Calculations on NiZnGa4 (#124) with r²SCAN yield an average QTAIM atomic volume of Ni of 12.7 Å³, an average QTAIM atomic volume of Zn of 15.1 Å³ and an average QTAIM atomic volume of Ga of 16.0 Å³.
With r²SCAN, we obtain for Co2RhSe6 (C2/m) an average QTAIM atomic volume of Co of 10.5 Å³, an average QTAIM atomic volume of Rh of 15.3 Å³ and an average QTAIM atomic volume of Se of 20.9 Å³.
With r²SCAN, we obtain for Sc2TiPd9 (P4/mmm) an average QTAIM atomic volume of Sc of 9.9 Å³, an average QTAIM atomic volume of Ti of 9.6 Å³ and an average QTAIM atomic volume of Pd of 17.2 Å³.
With r²SCAN+rVV10, we obtain for IrNb3S8 (C2/c) an average QTAIM atomic volume of Ir of 15.2 Å³, an average QTAIM atomic volume of Nb of 11.9 Å³ and an average QTAIM atomic volume of S of 22.6 Å³.
With r²SCAN+rVV10, we obtain for C14H19BF2O3 (#2) an average QTAIM atomic volume of C of 7.8 Å³, an average QTAIM atomic volume of H of 6.7 Å³, an average QTAIM atomic volume of B of 1.1 Å³, an average QTAIM atomic volume of O of 14.2 Å³ and an average QTAIM atomic volume of F of 15.6 Å³.
With r²SCAN, we obtain for RbNdP4O12 (P21/c) an average QTAIM atomic volume of Rb of 27.3 Å³, an average QTAIM atomic volume of Nd of 15.9 Å³, an average QTAIM atomic volume of P of 2.9 Å³ and an average QTAIM atomic volume of O of 16.1 Å³.
Calculations on TmPdSn (#62) with r²SCAN yield an average QTAIM atomic volume of Tm of 16.3 Å³, an average QTAIM atomic volume of Pd of 23.4 Å³ and an average QTAIM atomic volume of Sn of 24.2 Å³.
Calculations on ordered Ba0.2Sr0.8FeO3 (#123) with r²SCAN+U yield an average QTAIM atomic volume of Ba of 19.6 Å³, an average QTAIM atomic volume of Sr of 15.1 Å³, an average QTAIM atomic volume of Fe of 6.8 Å³ and an average QTAIM atomic volume of O of 11.8 Å³.
With r²SCAN, we obtain for ordered TlIn0.5Al0.5F3 (#148) an average QTAIM atomic volume of Tl of 28.2 Å³, an average QTAIM atomic volume of In of 24.7 Å³, an average QTAIM atomic volume of Al of 3.0 Å³ and an average QTAIM atomic volume of F of 14.1 Å³.
With r²SCAN, we obtain for Mg4In3Sn (#51) an average QTAIM atomic volume of Mg of 8.2 Å³, an average QTAIM atomic volume of In of 37.0 Å³ and an average QTAIM atomic volume of Sn of 40.0 Å³.
With r²SCAN, we obtain for Ga2Al2Sn (#139) an average QTAIM atomic volume of Ga of 24.3 Å³, an average QTAIM atomic volume of Al of 12.3 Å³ and an average QTAIM atomic volume of Sn of 26.1 Å³.
Calculations on TaNb2C2 (#71) with r²SCAN yield an average QTAIM atomic volume of Ta of 15.3 Å³, an average QTAIM atomic volume of Nb of 13.6 Å³ and an average QTAIM atomic volume of C of 11.4 Å³.